Simulation summary

O(2×2)/Ru(0001) surface with hcp-site O at 1/4 ML coverage, surface Ru atom (bonded to 9 Ru, and to C of the adsorbate; 1.2 Å below the adsorbate-free surface's top heavy atom) beside reacted HfCp2Me2 (split into C11H13Hf (on O) and CH3 (on Ru)), surface coverage 0.99 nm⁻² by r2SCAN+rVV10 (remark: other products may be lower) → lower end of the Ru–Ru bond-length range 2.58 Å, upper end of the Ru–Ru bond-length range 2.71 Å, Ru–C(ads) bond length 2.14 Å